r²SCAN run on NaYbAlH2F4 (P321) finished: formation energy = -2.61 eV per atom
r²SCAN run on Ni3Ga2GeSi3 (Pmmn) finished: formation energy = -0.35 eV per atom